Computed values

monoclinic magnesium mercury oxide Mg5HgO6 (C2/m) by r2SCAN+D3(BJ) → mean bond length at the Hg site for 2-fold coordination 2.280 Å, mean bond length at the Mg site for 2-fold coordination 2.088 Å